Crystal; Case; Theory; Remark; Result
non-crystalline Ga-Zn oxide of metal composition Ga:Zn = 1:5; "O atom (bonded to 1 Ga and 3 Zn; 3.53 Å from the defect) at interstitial H (charge +1; as a hydroxyl; nearest metals Zn at 2.3 Å, Zn at 2.3 Å, Zn at 2.5 Å, Zn at 2.6 Å and Zn at 2.6 Å)"; r2SCAN meta-GGA; "such values missed their lab check; a learned potential made the glass"; "C_Q(¹⁷O) 3.43 MHz; η_Q 0.87"
amorphous In-Zn oxide (In:Zn = 1:5); "O atom (bonded to 1 In and 3 Zn; 3.69 Å from the defect) at two interstitial H from a split H2 (charge 0; as one H on metal and a hydroxyl; the metals nearest to either H are Zn at 1.6 Å, Zn at 2.4 Å, Zn at 2.5 Å, In at 2.6 Å and In at 2.7 Å)"; LAK on r²SCAN geometries; "such values missed their lab check; a learned potential made the glass; includes a lasting rearrangement of the glass"; C_Q(¹⁷O) 3.98 MHz
amorphous indium gallium zinc oxide with an atomic ratio of In:Ga:Zn = 3:2:1; "O atom (bonded to 2 In, 1 Ga and 1 Zn; 3.40 Å from the defect) at interstitial H (charge -1; as H on metal; nearest metals Ga at 1.7 Å, Zn at 1.7 Å, Ga at 2.4 Å, In at 2.9 Å and In at 2.9 Å)"; HSE06 on r²SCAN geometries; "such values missed their lab check; a learned potential made the glass; usually not the lowest form at this charge"; C_Q(¹⁷O) -4.13 MHz
non-crystalline InGaZnO₄ formed by cooling at 3 kelvin per picosecond; "O atom (bonded to 1 In and 2 Ga; 3.44 Å from the defect) at an O vacancy (charge +2; the missing O was bonded to 1 In and 1 Ga; nearest metals In at 2.3 Å, Zn at 2.9 Å, Ga at 3.1 Å, In at 3.2 Å and In at 3.3 Å)"; HSE06 on r²SCAN geometries; "such values missed their lab check; a learned potential made the glass; includes a lasting rearrangement of the glass"; C_Q(¹⁷O) -3.83 MHz
amorphous indium gallium zinc oxide with an atomic ratio of In:Ga:Zn = 2:3:1; O atom (bonded to 3 In and 1 Zn at 1.94 to 2.29 Å), quenched sample no. 3, free of defects; r2SCAN meta-GGA; "such values missed their lab check; a learned potential made the glass"; "C_Q(¹⁷O) 3.89 MHz; η_Q 0.14"
amorphous indium gallium zinc oxide with an atomic ratio of In:Ga:Zn = 1:4:1; O atom (bonded to 1 In and 2 Ga at 1.87 to 2.13 Å), quenched sample no. 5, free of defects; r2SCAN meta-GGA; "such values missed their lab check; a learned potential made the glass"; "C_Q(¹⁷O) 5.83 MHz; η_Q 0.70"
non-crystalline In-Ga oxide of metal composition In:Ga = 2:1; O atom (bonded to 4 In at 2.10 to 2.33 Å), quenched sample no. 3, free of defects; HSE06 on r²SCAN geometries; "such values missed their lab check; a learned potential made the glass"; C_Q(¹⁷O) 2.85 MHz
non-crystalline In-Zn oxide of metal composition In:Zn = 5:1; "O atom (bonded to 2 In and 2 Zn; 2.70 Å from the defect) at interstitial H (charge -1; as a hydroxyl; nearest metals Zn at 2.5 Å, Zn at 2.6 Å, In at 2.7 Å, In at 2.7 Å and In at 2.8 Å)"; LAK on r²SCAN geometries; "such values missed their lab check; a learned potential made the glass; it may ionize in a larger cell; metals trap two of the electrons, and in HSE06 such forms are almost never as stable as charge +1"; C_Q(¹⁷O) -1.66 MHz
amorphous In-Ga-Zn oxide (In:Ga:Zn = 4:1:1); "O atom (neighbours In at 2.14 Å (which has 5 O), In at 2.20 Å (6 O), In at 2.26 Å (6 O), In at 2.27 Å (5 O); 3.6 Å from the defect) at an O vacancy (charge +2; the missing O was bonded to 3 In; nearest metals In at 2.3 Å, In at 2.4 Å, In at 2.8 Å, In at 3.6 Å and In at 3.6 Å)"; HSE06 on r²SCAN geometries; "such values missed their lab check; a learned potential made the glass; includes a lasting rearrangement of the glass"; "C_Q(¹⁷O) -1.55 MHz; η_Q 0.58"
non-crystalline Ga-Zn oxide of metal composition Ga:Zn = 5:1; "O atom (bonded to 2 Ga and 1 Zn; 3.87 Å from the defect) at an O vacancy holding one H (charge -1; as H on metal; the missing O was bonded to 3 Ga; nearest metals Ga at 1.6 Å, Ga at 1.7 Å, Ga at 2.1 Å, Ga at 3.2 Å and Ga at 3.6 Å)"; LAK on r²SCAN geometries; "such values missed their lab check; a learned potential made the glass; metals trap two of the electrons"; C_Q(¹⁷O) 4.08 MHz
amorphous indium gallium zinc oxide with an atomic ratio of In:Ga:Zn = 2:1:2; "O atom (bonded to 2 In and 2 Zn; 2.81 Å from the defect) at interstitial H (charge +1; as a hydroxyl; nearest metals Zn at 2.4 Å, Zn at 2.5 Å, Zn at 2.5 Å, In at 2.6 Å and In at 3.0 Å)"; r2SCAN meta-GGA; "such values missed their lab check; a learned potential made the glass; includes a lasting rearrangement of the glass"; "C_Q(¹⁷O) 2.86 MHz; η_Q 0.69"
amorphous Ga2O3; "O atom (bonded to 4 Ga; 3.35 Å from the defect) at interstitial H (charge -1; as a hydroxyl; nearest metals Ga at 2.5 Å, Ga at 2.6 Å, Ga at 2.9 Å, Ga at 3.2 Å and Ga at 3.2 Å)"; LAK on r²SCAN geometries; "such values missed their lab check; a learned potential made the glass; it may ionize in a larger cell; metals trap two of the electrons; the sign means little, as η is near 1"; C_Q(¹⁷O) 2.20 MHz
amorphous indium gallium zinc oxide with an atomic ratio of In:Ga:Zn = 2:1:3; "O atom (bonded to 2 In, 1 Ga and 1 Zn; 3.05 Å from the defect) at an O vacancy (charge +2; the missing O was bonded to 2 In and 2 Zn; nearest metals In at 2.3 Å, In at 2.6 Å, Zn at 2.7 Å, Zn at 3.0 Å and Zn at 3.1 Å)"; r2SCAN meta-GGA; "such values missed their lab check; a learned potential made the glass"; "C_Q(¹⁷O) -2.99 MHz; η_Q 0.65"
non-crystalline In-Ga oxide of metal composition In:Ga = 1:2; "O atom (neighbours Ga at 1.87 Å (which has 5 O), Ga at 1.88 Å (5 O), In at 2.07 Å (6 O); 3.24 Å from the defect) at an O vacancy holding one H (charge +1; as H on metal; the missing O was bonded to 2 In and 1 Ga; nearest metals Ga at 1.9 Å, In at 2.7 Å, Ga at 3.0 Å, Ga at 3.2 Å and In at 3.2 Å)"; HSE06 on r²SCAN geometries; "such values missed their lab check; a learned potential made the glass"; "C_Q(¹⁷O) 4.52 MHz; η_Q 0.38"
non-crystalline Ga-Zn oxide of metal composition Ga:Zn = 1:1; "O atom (neighbours Ga at 1.86 Å (which has 4 O), Zn at 1.93 Å (4 O), Ga at 1.96 Å (5 O); 3.63 Å from the defect) at an O vacancy holding one H (charge -1; as H on metal; the missing O was bonded to 2 Ga and 1 Zn; nearest metals Ga at 1.2 Å, Ga at 1.7 Å, Zn at 2.7 Å, Ga at 3.5 Å and Zn at 3.6 Å)"; LAK on r²SCAN geometries; "such values missed their lab check; a learned potential made the glass; metals trap two of the electrons"; "C_Q(¹⁷O) 5.54 MHz; η_Q 0.33"
amorphous indium gallium zinc oxide with an atomic ratio of In:Ga:Zn = 3:1:1; "O atom (neighbours Zn at 1.89 Å (which has 4 O), In at 2.19 Å (6 O), In at 2.21 Å (5 O), In at 2.27 Å (5 O); 3.0 Å from the defect) at an O vacancy (charge 0; the missing O was bonded to 3 In and 1 Zn; nearest metals In at 2.0 Å, In at 2.1 Å, Zn at 2.5 Å, In at 2.7 Å and Zn at 2.9 Å)"; r2SCAN meta-GGA; "such values missed their lab check; a learned potential made the glass; it may ionize in a larger cell; the sign means little, as η is near 1"; "C_Q(¹⁷O) 1.88 MHz; η_Q 0.99"